First-principles data

At the r2SCAN level, hexagonal Al₂BaO₄ [P6₃/mcm] shows a magnetic moment per atom of 0.00 μB/atom.